diamond cubic Si (Fd-3m), Al on Si's site next to N on Si's site, charge -1, spin 1/2, about Cs symmetry, nucleus: Si with 4 Si at 2.35 to 2.36 Å, 3.75 Å from the atom with the most spin, mean of 2 alike
functional: DD-PBE0 on HSE06 geometries
net spin on the atom (in its Voronoi cell): 0.036 electrons

zinc-blende gallium(III) arsenide, V$_{As}$–V$_{Ga}$ complex, charge -1, spin 1/2, about Cs symmetry, nucleus: Ga with 4 As at 2.46 Å, 4.03 Å from the atom with the most spin, mean of 2 alike
functional: hybrid DFT (HSE06)
remark: this charge is never the stable one
net spin on the atom (in its Voronoi cell): 0.019 electrons
net s spin on the atom (in its PAW sphere): 0.005 electrons
net p spin on the atom (in its PAW sphere): 0.009 electrons
net d spin on the atom (in its PAW sphere): 0.003 electrons

4H-silicon carbide, F$_{C}$–V$_{Si}$ complex, 4H polytype, charge 0, spin 1/2, on the hexagonal site of C and the quasi-cubic site of Si, about C1 symmetry, nucleus: F with 2 Si at 1.89 to 1.94 Å, part of the defect, 3.48 Å from the atom with the most spin
functional: hybrid DFT (HSE06)
net spin on the atom (in its Voronoi cell): 0.001 electrons

alpha-quartz SiO2 (P3221), Zn on Si's site, charge -1, spin 1/2, about C2 symmetry, nucleus: Si with 4 O at 1.58 to 1.63 Å, 1.58 Å from the atom with the most spin, mean of 2 alike
functional: hybrid DFT (HSE06)
net spin on the atom (in its Voronoi cell): 0.000 electrons
net s spin on the atom (in its PAW sphere): -0.001 electrons
net p spin on the atom (in its PAW sphere): -0.002 electrons
net d spin on the atom (in its PAW sphere): 0.002 electrons

beta-Si3N4 (P63/m), Au on Si's site, charge 0, spin 1/2, about C1 symmetry, nucleus: Si with 4 N at 1.69 to 1.74 Å, 1.69 Å from the atom with the most spin, the higher in isotropic coupling's size of 2 such
functional: r2SCAN on HSE06 geometries
remark: the ground state is unsure
net spin on the atom (in its Voronoi cell): 0.004 electrons

InGaZnO4 (P2/m), Sn on Ga's site next to interstitial O, Ga and Zn ordered in rows, charge 0, spin 1/2, about C1 symmetry, nucleus: Zn with 5 O at 1.94 to 2.14 Å, 2.14 Å from the atom with the most spin, mean of 2 alike
functional: r2SCAN on HSE06 geometries
remark: this charge is never the stable one
net spin on the atom (in its Voronoi cell): 0.001 electrons

monoclinic hafnium dioxide, Al$_{Hf}$, charge +1, spin 1, about C1 symmetry, nucleus: Hf with 7 O at 2.01 to 2.29 Å, 4.08 Å from the atom with the most spin
functional: hybrid DFT (HSE06)
remark: a lower, rearranged state exists
net spin on the atom (in its Voronoi cell): -0.013 electrons
net s spin on the atom (in its PAW sphere): -0.001 electrons
net p spin on the atom (in its PAW sphere): -0.001 electrons
net d spin on the atom (in its PAW sphere): -0.012 electrons

monoclinic gallia, Si$_{Ga}$–O$_{i}$ complex, charge 0, spin 1/2, on the Ga site with 4 O at a mean 1.84 Å, about C1 symmetry, nucleus: Si with 5 O at 1.69 to 1.76 Å, part of the defect, 1.7 Å from the atom with the most spin
functional: hybrid DFT (HSE06)
remark: this charge is never the stable one
net spin on the atom (in its Voronoi cell): -0.013 electrons
net s spin on the atom (in its PAW sphere): -0.004 electrons
net p spin on the atom (in its PAW sphere): -0.007 electrons
net d spin on the atom (in its PAW sphere): -0.001 electrons

cubic indium(III) phosphide (F$\bar{4}$3m), V$_{In}$–V$_{P}$ complex, charge +1, spin 1/2, about Cs symmetry, nucleus: In with 4 P at 2.53 to 2.58 Å, 2.55 Å from the atom with the most spin, mean of 2 alike
functional: PBEsol on HSE06 geometries
net spin on the atom (in its Voronoi cell): 0.009 electrons

anatase TiO2 (I41/amd), Sn on Ti's site, charge +1, spin 1/2, about C2v symmetry, nucleus: Sn with 6 O at 2.00 to 2.19 Å, part of the defect, 2.19 Å from the atom with the most spin
functional: r2SCAN on HSE06 geometries
net spin on the atom (in its Voronoi cell): -0.005 electrons

zinc-blende SiGe (F-43m), interstitial Fe, an ordered alloy, charge +1, spin 3/2, about C3v symmetry, nucleus: Fe with 4 Si at 2.45 to 2.50 Å and 6 Ge at 2.77 to 2.85 Å, part of the defect and with the most spin
functional: r2SCAN on HSE06 geometries
net spin on the atom (in its Voronoi cell): 2.638 electrons

ordered Hf$_{0.5}$Zr$_{0.5}$O$_2$ (Pc), Cu$_{Hf}$, polar orthorhombic phase, Hf and Zr in alternate (001) planes, charge -1, spin 1, about C1 symmetry, nucleus: Hf with 7 O at 2.03 to 2.32 Å, 3.71 Å from the atom with the most spin
functional: r2SCAN on HSE06 geometries
net spin on the atom (in its Voronoi cell): 0.001 electrons